Simulation summary

the aqueous cleavage of the Zr-N bond of ZrF3-NHZr(OH)3 (a cluster model of the oxidised surface of a nitride of Zr) by acid hydrolysis with H3O⁺ (3 further explicit waters, etchant at 1 mol/L, hydrolysis) was studied in ωB97M-V/SMD//B3LYP-D4 (remark: this method missed its lab check; the metal has fewer neighbors than in many solids, so may react far more easily than its film; the metal may hold too few waters; ωB97M-V's barriers on metals are below measured ones; forms with a further bridge, which can be much lower, were left out), where its gas-phase electronic component of the free-energy barrier at 25 °C equals 117.3 kJ mol⁻¹, its implicit-solvent correction to the activation free energy at 25 °C equals -49.1 kJ mol⁻¹, its contribution of the zero-point energy change to the free energy of activation at 25 °C equals -5.8 kJ mol⁻¹, its thermal contribution to the activation enthalpy (excluding zero-point energy) at 25 °C equals -0.3 kJ mol⁻¹ and its entropy term (-TΔS) of the free energy barrier at 25 °C equals 0.3 kJ mol⁻¹.
the aqueous cleavage of the Si-O bond of Si(OSiH3)(CH3)2-OSiH3 (a cluster model of a low-k organosilicate) by F⁻ (3 further explicit waters, etchant at 1 mol/L, associative path) was studied in ωB97M-V/SMD//B3LYP-D4 (remark: this method missed its lab check), where its gas-phase electronic component of the free-energy barrier at 25 °C equals -68.6 kJ mol⁻¹, its implicit-solvent correction to the activation free energy at 25 °C equals 73.9 kJ mol⁻¹, its contribution of the zero-point energy change to the free energy of activation at 25 °C equals 12.7 kJ mol⁻¹, its thermal contribution to the activation enthalpy (excluding zero-point energy) at 25 °C equals -5.1 kJ mol⁻¹ and its entropy term (-TΔS) of the free energy barrier at 25 °C equals 69.4 kJ mol⁻¹.
Within ωB97M-V/SMD//B3LYP-D4, OH⁻-induced splitting of Al(NH2)2(NH3)-NHAl(NH2)2(NH3) (AlN model cluster) at its Al–N bond under aqueous conditions (microsolvated by 3 additional H2O, c(etchant) = 1 mol/L, bond hydrolysis) (remark: this method missed its lab check; a structure keeps a stray imaginary mode; the metal has fewer neighbors than in many solids, so may react far more easily than its film; the metal may hold too few waters; ωB97M-V's barriers on metals are below measured ones; forms with a further bridge, which can be much lower, were left out) is found to have a gas-phase electronic component of the free-energy barrier at 25 °C of 39.4 kJ mol⁻¹, an implicit-solvent correction to the activation free energy at 25 °C of -3.2 kJ mol⁻¹, a contribution of the zero-point energy change to the free energy of activation at 25 °C of -3.1 kJ mol⁻¹, a thermal contribution to the activation enthalpy (excluding zero-point energy) at 25 °C of -2.3 kJ mol⁻¹ and an entropy term (-TΔS) of the free energy barrier at 25 °C of 5.2 kJ mol⁻¹.
the aqueous cleavage of the Si-O bond of SiH(GeH3)2-OH (a cluster model of SiGe) by OH⁻ (3 further explicit waters, etchant at 1 mol/L, associative path) was studied in ωB97M-V/SMD//B3LYP-D4 (remark: this method missed its lab check), where its gas-phase electronic component of the free-energy barrier at 25 °C equals 32.1 kJ mol⁻¹, its implicit-solvent correction to the activation free energy at 25 °C equals 10.7 kJ mol⁻¹, its contribution of the zero-point energy change to the free energy of activation at 25 °C equals 0.7 kJ mol⁻¹, its thermal contribution to the activation enthalpy (excluding zero-point energy) at 25 °C equals -5.5 kJ mol⁻¹ and its entropy term (-TΔS) of the free energy barrier at 25 °C equals 16.6 kJ mol⁻¹.
Ge-Ge bond cleavage in GeH2(GeH3)-GeH3 (a cluster model of germanium) by HF2⁻ in aqueous solution (1 extra explicit H2O, etchant concentration 1 mol/L, direct, adduct-free) was studied in ωB97M-V/SMD//B3LYP-D4 (remark: this method missed its lab check; a lower path may exist; with so few waters the barrier may be far off; ωB97M-V's barriers for Ge and SiGe are far above those from measured etch rates), where its gas-phase electronic component of the free-energy barrier at 25 °C equals 38.2 kJ mol⁻¹, its implicit-solvent correction to the activation free energy at 25 °C equals 61.9 kJ mol⁻¹, its contribution of the zero-point energy change to the free energy of activation at 25 °C equals -2.7 kJ mol⁻¹, its thermal contribution to the activation enthalpy (excluding zero-point energy) at 25 °C equals 3.9 kJ mol⁻¹ and its entropy term (-TΔS) of the free energy barrier at 25 °C equals 39.7 kJ mol⁻¹.
Within ωB97M-V/SMD//B3LYP-D4, acidic Sc–N hydrolysis (cluster: Sc(OH)F(H2O)-NHSc(OH)2(H2O), model for: ScN, etchant: aq. H3O⁺) (microsolvated by 3 additional H2O, c(etchant) = 1 mol/L, bond hydrolysis) (remark: this method missed its lab check; the metal has fewer neighbors than in many solids, so may react far more easily than its film; the metal may hold too few waters; ωB97M-V's barriers on metals are below measured ones; forms with a further bridge, which can be much lower, were left out) is found to have a gas-phase electronic component of the free-energy barrier at 25 °C of 60.3 kJ mol⁻¹, an implicit-solvent correction to the activation free energy at 25 °C of -3.4 kJ mol⁻¹, a contribution of the zero-point energy change to the free energy of activation at 25 °C of -1.9 kJ mol⁻¹, a thermal contribution to the activation enthalpy (excluding zero-point energy) at 25 °C of -3.1 kJ mol⁻¹ and an entropy term (-TΔS) of the free energy barrier at 25 °C of 5.7 kJ mol⁻¹.
the Ge-Ge bond scission of the Ge model cluster Ge(GeH3)2(OH)-GeH3 by F⁻ in the presence of NH4⁺ in water (explicit solvation by 3 extra waters, 1 molar etchant in preassociated form, direct channel, not via an adduct) was studied in ωB97M-V/SMD//B3LYP-D4 (remark: this method missed its lab check; ωB97M-V's barriers for Ge and SiGe are far above those from measured etch rates), where its gas-phase electronic component of the free-energy barrier at 25 °C equals 54.1 kJ mol⁻¹, its implicit-solvent correction to the activation free energy at 25 °C equals 27.1 kJ mol⁻¹, its contribution of the zero-point energy change to the free energy of activation at 25 °C equals -6.9 kJ mol⁻¹, its thermal contribution to the activation enthalpy (excluding zero-point energy) at 25 °C equals -0.9 kJ mol⁻¹ and its entropy term (-TΔS) of the free energy barrier at 25 °C equals 57.5 kJ mol⁻¹.
Within ωB97M-V/SMD//B3LYP-D4, H3O⁺-assisted hydrolysis of the Zr–N bond of Zr(OH)3-NH2 (a model cluster for the oxidized zirconium nitride surface) in water (microsolvated by 3 additional H2O, c(etchant) = 1 mol/L, bond hydrolysis) (remark: this method missed its lab check; the metal has fewer neighbors than in many solids, so may react far more easily than its film; the metal may hold too few waters; ωB97M-V's barriers on metals are below measured ones) is found to have a gas-phase electronic component of the free-energy barrier at 25 °C of 60.9 kJ mol⁻¹, an implicit-solvent correction to the activation free energy at 25 °C of -19.2 kJ mol⁻¹, a contribution of the zero-point energy change to the free energy of activation at 25 °C of 3.3 kJ mol⁻¹, a thermal contribution to the activation enthalpy (excluding zero-point energy) at 25 °C of -2.4 kJ mol⁻¹ and an entropy term (-TΔS) of the free energy barrier at 25 °C of 6.4 kJ mol⁻¹.
Within ωB97M-V/SMD//B3LYP-D4, the aqueous-phase reaction of NH2O⁻ with the hydrogen-terminated Si10 cage that cleaves the Si(OH)-Si bond at a corner representing the (111) surface (plus 3 explicit H2O, etchant conc. 1 M, proceeding associatively) (remark: this method missed its lab check) is found to have a gas-phase electronic component of the free-energy barrier at 25 °C of 45.7 kJ mol⁻¹, an implicit-solvent correction to the activation free energy at 25 °C of 3.7 kJ mol⁻¹, a contribution of the zero-point energy change to the free energy of activation at 25 °C of -12.4 kJ mol⁻¹, a thermal contribution to the activation enthalpy (excluding zero-point energy) at 25 °C of -0.4 kJ mol⁻¹ and an entropy term (-TΔS) of the free energy barrier at 25 °C of 2.1 kJ mol⁻¹.
Within ωB97M-V/SMD//B3LYP-D4, aqueous Hf–N bond cleavage by H2O in Hf(OH)3-NH2 (oxidized Hf nitride surface cluster) (extra explicit H2O: 3, medium: pure water, reaction: hydrolysis) (remark: this method missed its lab check; the metal has fewer neighbors than in many solids, so may react far more easily than its film; the metal may hold too few waters; ωB97M-V's barriers on metals are below measured ones) is found to have a gas-phase electronic component of the free-energy barrier at 25 °C of 40.8 kJ mol⁻¹, an implicit-solvent correction to the activation free energy at 25 °C of -0.3 kJ mol⁻¹, a contribution of the zero-point energy change to the free energy of activation at 25 °C of 3.8 kJ mol⁻¹, a thermal contribution to the activation enthalpy (excluding zero-point energy) at 25 °C of -3.2 kJ mol⁻¹ and an entropy term (-TΔS) of the free energy barrier at 25 °C of 5.3 kJ mol⁻¹.
the aqueous oxidation of the Si-H bond of SiH(CH3)2-H (a cluster model of hydrogen-rich SiC or SiCO) by HO2⁻ (single-step oxidation in 1 M etchant, 3 extra water molecules treated explicitly) was studied in ωB97M-V/SMD//B3LYP-D4 (remark: this method missed its lab check), where its gas-phase electronic component of the free-energy barrier at 25 °C equals -15.5 kJ mol⁻¹, its implicit-solvent correction to the activation free energy at 25 °C equals 59.0 kJ mol⁻¹, its contribution of the zero-point energy change to the free energy of activation at 25 °C equals 1.2 kJ mol⁻¹, its thermal contribution to the activation enthalpy (excluding zero-point energy) at 25 °C equals 1.3 kJ mol⁻¹ and its entropy term (-TΔS) of the free energy barrier at 25 °C equals 44.5 kJ mol⁻¹.
the SiF3-Si(GeH3)3 + H2O2 reaction in water (Si-Si bond oxidation, SiGe cluster model) (microsolvated by 3 additional H2O, c(etchant) = 1 mol/L, oxidation in multiple steps) was studied in ωB97M-V/SMD//B3LYP-D4 (remark: this method missed its lab check), where its gas-phase electronic component of the free-energy barrier at 25 °C equals -6.6 kJ mol⁻¹, its implicit-solvent correction to the activation free energy at 25 °C equals 12.9 kJ mol⁻¹, its contribution of the zero-point energy change to the free energy of activation at 25 °C equals 1.4 kJ mol⁻¹, its thermal contribution to the activation enthalpy (excluding zero-point energy) at 25 °C equals -2.8 kJ mol⁻¹ and its entropy term (-TΔS) of the free energy barrier at 25 °C equals 62.8 kJ mol⁻¹.